{"formula": "Ti5Te4", "sg": "I4/m", "case": "at 4 GPa", "xc": "DFT (PBEsol)", "near-Fermi-level density of states (DOS, window half-width ≈ 0.2 eV) [states/eV per atom]": 0.715}